DFT results

## CsGaInO4Rb in No. 82, at 3 GPa
DFT-r2SCAN results
remark: without LO-TO splitting
highest Γ-point phonon frequency: 756 cm⁻¹

## AlAsSeSn in No. 156
MACE-MPA-0+D3(BJ) (machine-learned potential) results
remark: without LO-TO splitting
highest Γ-point phonon frequency: 336 cm⁻¹

## GeSi5 in No. 156
DFT-r2SCAN results
remark: without LO-TO splitting
highest Γ-point phonon frequency: 507 cm⁻¹

## HgMg2N2 in No. 12
SevenNet-l3i5 (machine-learned potential) results
remark: without LO-TO splitting
highest Γ-point phonon frequency: 616 cm⁻¹

## CInTi2 in No. 160
PET-OMat-S (machine-learned potential) results
remark: without LO-TO splitting
highest Γ-point phonon frequency: 631 cm⁻¹

## CdInSc2 in No. 225
AM05 results
remark: without LO-TO splitting
highest Γ-point phonon frequency: 204 cm⁻¹

## InSc2Zn in No. 123, +4.5% shear strain between [100] and [001]
DFT-HSE06 results
remark: without LO-TO splitting
highest Γ-point phonon frequency: 229 cm⁻¹

## In3Al2P3As2 in R3m
DFT-PBEsol results
remark: without LO-TO splitting
highest Γ-point phonon frequency: 430 cm⁻¹

## In5GaSe3S3 in P3m1, +2.25% biaxial strain in the (0001) plane
rVV10 results
remark: without LO-TO splitting
highest Γ-point phonon frequency: 252 cm⁻¹

## AgGaSrZn in No. 160
MACE-MPA-0 (machine-learned potential) results
remark: without LO-TO splitting
highest Γ-point phonon frequency: 163 cm⁻¹

## AgHf2Pd3 in No. 99, +0.5% uniaxial strain along [001]
DFT-r2SCAN results
remark: without LO-TO splitting
highest Γ-point phonon frequency: 184 cm⁻¹

## AsAuTe4 in No. 12, at 4.5 GPa
PET-OMat-S (machine-learned potential) results
remark: without LO-TO splitting
highest Γ-point phonon frequency: 142 cm⁻¹

## Au3Cu5 in Cmmm, at 12 GPa
DFT-HSE06 results
remark: without LO-TO splitting
highest Γ-point phonon frequency: 234 cm⁻¹

## CaMnO8S2 in No. 12, on the lattice of CaCoS2O8
MACE-MPA-0 (machine-learned potential) results
remark: without LO-TO splitting
highest Γ-point phonon frequency: 1176 cm⁻¹

## Fe2MnNZn in No. 123, -1% biaxial strain in the (110) plane
DFT-PBEsol results
remark: without LO-TO splitting
highest Γ-point phonon frequency: 634 cm⁻¹

## LiPd2Pt in No. 123
PET-MAD-S 1.6 (machine-learned potential) results
remark: without LO-TO splitting
highest Γ-point phonon frequency: 372 cm⁻¹